Calculated properties

tetragonal Sc$_2$RuIn (1 1 0) in P4/mmm, tetragonal (9.2 Å film) was studied in AM05, where its density of states within about 0.2 eV of the Fermi energy equals 0.786 states/eV per atom. A free-standing 2D crystal of orthorhombic MoReSe$_4$ in Pmmn, orthorhombic (4 layers) was studied in DFT-LDA, where its density of states within about 0.2 eV of the Fermi energy equals 0.481 states/eV per atom. Within BLYP, a (11$\bar{2}$0) slab of CuO$_2$Br (about 9 Å thick (on the ordered crystal's own axes), with Ag for the outermost Cu) is found to have a density of states within about 0.2 eV of the Fermi energy of 0.732 states/eV per atom. Within DFT (r2SCAN), tetragonal LaGa$_3$Al (1 0 0) in I4mm, tetragonal (6.7 Å film) (remark: doubtful) is found to have a density of states within about 0.2 eV of the Fermi energy of 0.408 states/eV per atom.